formula & symmetry & theory & result \\
\hline
CaCN$_{2}$ & No. 166 & r²SCAN+rVV10 & shear modulus 16 GPa; Young's modulus 45 GPa \\
Cu2HgSnSe2S2 & C2 & hybrid DFT (HSE06) & calculated least direct gap 0.59 eV; density 5.98 g/cm³; energy above competing phases 4 meV/atom \\